[HSE06] alpha-quartz silicon dioxide, zirconium replacing silicon paired with gallium replacing silicon, spin state with total moment 2 μB for defect charge +1 and 1 μB for defect charge 0, metastable form of the defect at charge 0 (remark: it has rearranged away from the named sites; the same atoms are lower as another defect; from an extrapolated curve; such values missed their lab check): Franck–Condon relaxation energy in charge state +1 after a vertical transition from charge state 0 = 2.04 eV
[HISS] beta-silicon nitride, hydrogen in an interstitial position paired with germanium replacing silicon, μ_tot(q = +1) = 0 μB, μ_tot(q = 0) = 1 μB (remark: it has rearranged away from the named sites; one charge is never the lowest (negative U); such values missed their lab check): Franck–Condon relaxation energy in charge state +1 after a vertical transition from charge state 0 = 3.44 eV